{"formula": "ZrTiSe2S2", "sg": "P2/m", "xc": "rev-vdW-DF2", "cell volume per atom [Å³ per atom]": 22.2}
{"formula": "Cu3AsS4", "sg": "I-42m", "case": "Sn substituting for As, 1 in 4", "xc": "LDA", "remark": "doubtful: it includes the strain energy of another functional's geometry", "energy of substitution [eV]": -1.03}
{"formula": "Zr3TiB2", "sg": "Cm", "xc": "rSCAN", "DOS within ~0.4 eV of E_F [states/eV per atom]": 0.762}
{"formula": "Zn4CaSr5", "sg": "No. 123", "case": "(110) face, 8.2 Å film", "xc": "HSE", "remark": "doubtful: it includes the strain energy of another functional's geometry", "surface formation energy [J m-2]": 0.51}
{"formula": "Si2C", "sg": "No. 119", "case": "point defect As_Si (next to 4 C), 1 in 20", "xc": "r²SCAN+SOC", "DOS within ~0.4 eV of E_F [states/eV per atom]": 0.144}
{"formula": "PtCo2Ti", "sg": "No. 131", "case": "point defect Zr_Ti, 1 in 8", "xc": "GGA-PBEsol", "energy of substitution [eV]": 0.29}
{"formula": "CuPt5W4", "sg": "No. 123", "case": "(110) face, 7.7 Å film", "xc": "r²SCAN", "mean nearest-neighbour distance [angstrom]": 2.636, "vertical distance between the film's topmost and bottommost nuclei [angstrom]": 5.852, "minimum atomic pair distance r_min [angstrom]": 2.586}
{"formula": "OsCs2Cl4Br2", "sg": "No. 139", "case": "point defect Cl_Br^{×}, 36-atom cell, from the pure elements", "xc": "GGA-PBEsol", "formation enthalpy [eV]": -0.29}
{"formula": "HfTi2Si2", "sg": "P4/mbm", "case": "(100) surface, 10.3 Å film", "xc": "r²SCAN", "workfunction [eV]": 3.91}
{"formula": "FrCuO", "sg": "Cmcm", "xc": "r²SCAN", "orientationally averaged effective hole mass (harmonic average) [m_e]": 0.789}
{"formula": "VMoNbS6", "sg": "Cm", "xc": "r²SCAN+D3(BJ)", "cell volume per atom [Å³ per atom]": 18.0}
{"formula": "PdRh2La2", "sg": "No. 127", "case": "(101) face, 12.0 Å film", "xc": "rev-vdW-DF2", "DOS within ~0.2 eV of E_F [states/eV per atom]": 0.424}
{"formula": "Mo5Ta3", "sg": "No. 229", "xc": "HSE", "DOS within ~0.4 eV of E_F [states/eV per atom]": 0.466}
{"formula": "Ag3Pd2Pt", "sg": "No. 164", "xc": "HSE", "DOS within ~0.4 eV of E_F [states/eV per atom]": 0.440}
{"formula": "SrLaNiO4", "sg": "I4mm", "case": "(100) surface, 3.8 Å film", "xc": "HSE12", "remark": "doubtful: this k-mesh is coarse for a metal", "ionization energy [eV]": 5.35}
{"formula": "Y2CBr2", "sg": "No. 166", "case": "atomically thin sheet, 1 layer", "xc": "rVV10", "remark": "doubtful", "orientationally averaged effective hole mass (harmonic average) [m_e]": 0.730}
{"formula": "Hg2AgBS4", "sg": "No. 31", "case": "point defect In_Hg, 1 in 8", "xc": "GGA-PBEsol", "energy of substitution [eV]": 0.07}
{"formula": "CaPd3Au2", "sg": "R-3m", "case": "(0001) surface, 21.0 Å film", "xc": "r²SCAN", "mean nearest-neighbour distance [angstrom]": 2.818, "vertical distance between the film's topmost and bottommost nuclei [angstrom]": 19.75, "minimum atomic pair distance r_min [angstrom]": 2.778}
{"formula": "TlSe-type GaInTe2", "sg": "No. 140", "case": "point defect Zn_In, 25% Zn", "xc": "HSE", "calculated energy gap between occupied and unoccupied states [eV]": 0.000}
{"formula": "CuNi2Ru3", "sg": "No. 5", "xc": "PET-OMat-S (machine-learned potential)", "compression modulus [GPa]": 222}
{"formula": "BaI2", "sg": "No. 157", "xc": "HSE06@PBE", "calculated largest spacing between adjacent energy levels near the Fermi level [eV]": 3.933, "calculated energy gap between occupied and unoccupied states [eV]": 3.933}
{"formula": "Co3Rh", "sg": "No. 194", "xc": "r²SCAN", "a-axis lattice constant [angstrom]": 5.130, "c-axis length [angstrom]": 4.088}
{"formula": "AuPt5", "sg": "No. 123", "xc": "r²SCAN", "a-axis lattice constant [angstrom]": 2.810, "c-axis length [angstrom]": 11.89}
{"formula": "NdNi2Sb2", "sg": "P4/nmm", "xc": "PET-OMat-S (machine-learned potential)", "cell volume per atom [Å³ per atom]": 20.0}
{"formula": "ZrRh8Sb2", "sg": "Immm", "case": "neutral Sb vacancy, 33-atom cell", "xc": "r²SCAN+SOC", "DOS within ~0.4 eV of E_F [states/eV per atom]": 0.876}
{"formula": "Au2TlKTe2", "sg": "No. 164", "case": "point defect Vac_Au^{×}, 24-atom cell", "xc": "GGA-PBEsol", "DOS within ~0.4 eV of E_F [states/eV per atom]": 0.186}
{"formula": "CrCoO4", "sg": "No. 63", "case": "(110) face, 8.9 Å film", "xc": "GGA-PBEsol", "magnetic moment [μB/atom]": 0.11}
{"formula": "Al2BaS4", "case": "slab cut parallel to the (100) plane, about 8 Å thick (on the ordered crystal's own axes), with Se for the outermost S", "xc": "HISS", "ionization energy [eV]": 7.17}
{"formula": "Zr6HfSc", "sg": "No. 187", "case": "point defect Vac_Zr^{×} (site 2 of 2), 24-atom cell", "xc": "r²SCAN+SOC", "DOS within ~0.4 eV of E_F [states/eV per atom]": 1.012}
{"formula": "Be2BaN2", "sg": "No. 140", "case": "(101) face, 9.3 Å film", "xc": "GGA-PBEsol", "ionization energy [eV]": 3.27}
{"formula": "Au2SrSiSe4", "sg": "No. 23", "case": "(100) face, 16.4 Å film", "xc": "SCAN+rVV10", "ionization energy [eV]": 5.24}
{"formula": "Si", "sg": "No. 12", "xc": "GFN1-xTB (tight binding)", "calculated largest spacing between adjacent energy levels near the Fermi level [eV]": 0.416, "calculated energy gap between occupied and unoccupied states [eV]": 0.416, "experiment": "Si (Fd-3m): band gap = 1.1 eV (bulk)"}